Calculated properties

According to r2SCAN+rVV10, the etch step (*CH2)SiF3 + HF(g) → *CH3 + SiF4(g) (HF breaking the last Si-C back bond) on α-cristobalite SiO$_2$ cut along the (101) plane and hydroxylated to 4.9 Q³ Si–OH groups per nm² (simulation cell of 1.63 nm²) has a C–H distance of the newly created bond at the product geometry of 1.09 Å.